* Ag2TeI4 [I4/m], arsenic at the tellurium position (As_Te), on 1 of 4 sublattice sites: HSE06 calculated largest E_g near the Fermi energy 1.698 eV, calculated highest occupied to lowest unoccupied eigenvalue gap 1.698 eV, total spin magnetic moment of the cell 1 Bohr magnetons, largest single-site spin moment (m_max) 0.424 Bohr magnetons
* Ga4Al2AsSb5 [P3m1], tellurium at the antimony position (Te_Sb) (site 3 of 5), on 1 of 20 sublattice sites: HSE06 calculated largest E_g near the Fermi energy 0.299 eV, calculated highest occupied to lowest unoccupied eigenvalue gap 0.000 eV
* Y2Sc5GaN8 [C222]: MVS calculated largest E_g near the Fermi energy 0.823 eV, calculated highest occupied to lowest unoccupied eigenvalue gap 0.823 eV
* Ga5NP2As2 [Imm2], neutral gallium vacancy (V_Ga) (next to 1 As and 3 P), calculated in a cell of 30 atoms: HSE06 calculated largest E_g near the Fermi energy 0.995 eV, calculated highest occupied to lowest unoccupied eigenvalue gap 0.000 eV
* KPF6 (potassium hexafluorophosphate) [R-3], oxygen at the fluorine position (O_F), 16.7% O doping: CAM-B3LYP (remark: doubtful) calculated largest E_g near the Fermi energy 7.169 eV
* Pt2SSe [P-4m2], neutral Se vacancy, 32-atom cell: PBEsol calculated largest E_g near the Fermi energy 0.436 eV, calculated highest occupied to lowest unoccupied eigenvalue gap 0.436 eV
* Zn2SSe [Cm], neutral selenium vacancy (V_Se) (site 2 of 4), calculated in a cell of 32 atoms: TPSSh calculated largest E_g near the Fermi energy 2.459 eV, calculated highest occupied to lowest unoccupied eigenvalue gap 2.459 eV
* Cd2HfSnO6 [R3], bismuth at the tin position (Bi_Sn), on 1 of 4 sublattice sites: r²SCAN+rVV10 calculated largest E_g near the Fermi energy 0.909 eV, calculated highest occupied to lowest unoccupied eigenvalue gap 0.000 eV
* K2AlH5 [P4/mmm]: HSE06 calculated largest E_g near the Fermi energy 3.294 eV, calculated highest occupied to lowest unoccupied eigenvalue gap 3.294 eV
* CsIn5S8 [C2/m], neutral S vacancy (site 3 of 4), 42-atom cell: sX-LDA calculated largest E_g near the Fermi energy 1.188 eV, calculated highest occupied to lowest unoccupied eigenvalue gap 1.188 eV
* InAl3P2As2 [P3m1]: r²SCAN calculated largest E_g near the Fermi energy 1.881 eV, calculated highest occupied to lowest unoccupied eigenvalue gap 1.881 eV
* Cs2AgF5 [P4/mmm]: TM (remark: doubtful: the cells may be in different spin or electronic states, so their differences needn't come from the stated change) calculated largest E_g near the Fermi energy 3.377 eV, calculated highest occupied to lowest unoccupied eigenvalue gap 0.000 eV